Simulation summary

Task: estimate the AM05 result for neutral antisite Sc on the Te sublattice (site 1 of 3) in Sc5SiTe5 [P-1] (33-atom cell, from the pure elements) (remark: doubtful: it includes the strain energy of another functional's geometry).
Answer: formation enthalpy 2.32 eV

Q: What does PET-MAD-S 1.6 (machine-learned potential) give for the neutral Ba self-interstitial in perovskite barium tin oxide (40-atom cell, from the pure elements)?
A: The formation enthalpy is 8.05 eV.

Task: estimate the DFT (PBEsol) result for the neutral Ag vacancy (next to 2 Ag, 6 Ca and 1 Sr) in ordered Sr0.5Ca0.5Ag [Pmma] (32-atom cell, from the pure elements).
Answer: formation enthalpy 0.83 eV

Q: What does PET-MAD-S 1.6 (machine-learned potential) give for neutral antisite La on the Ta sublattice in LaTa2Ir2 [I4/mmm] (25-atom cell, from the pure elements)?
A: The formation enthalpy is 0.87 eV.

Task: estimate the SevenNet-0 (machine-learned potential) result for neutral antisite Fe on the Al sublattice in Zr6FeAl2 [P-62m] (27-atom cell, from the pure elements).
Answer: formation enthalpy 0.77 eV

Q: What does DFT (r2SCAN) give for the neutral Ge vacancy in BaRu2Ge2 [Fddd] (30-atom cell, from the pure elements)?
A: The formation enthalpy is 4.44 eV.

Q: What does DFT (r2SCAN) give for the neutral Cu vacancy (site 1 of 3) in TiCu3O4 [P2/m] (32-atom cell, from the pure elements)?
A: The formation enthalpy is 1.33 eV.

Q: What does DFT (PBEsol) give for the neutral La vacancy (13-fold site) in La3GeN [C2/m] (30-atom cell, from the pure elements)?
A: The formation enthalpy is 0.89 eV.

Task: estimate the DFT (r2SCAN) result for the neutral P vacancy (site 3 of 6) in In4Ga3P6As [Imm2] (28-atom cell, from the pure elements).
Answer: formation enthalpy 2.72 eV

Q: What does DFT (r2SCAN) give for a neutral O interstitial in Rb3PoH [R-3m] (35-atom cell, from the pure elements)?
A: The formation enthalpy is -0.09 eV.

Q: What does r2SCAN+SOC give for neutral antisite Ru on the W sublattice (site 3 of 3) in Ta6W5Ru [Immm] (24-atom cell, from the pure elements) (remark: doubtful: it includes the strain energy of another functional's geometry)?
A: The formation enthalpy is -0.97 eV.

Q: What does PET-MAD-S 1.6 (machine-learned potential) give for the neutral Rh vacancy (next to 1 Pd and 11 Rh) in Rh8Pd [I4/mmm] (27-atom cell, Rh-rich)?
A: The formation enthalpy is 1.99 eV.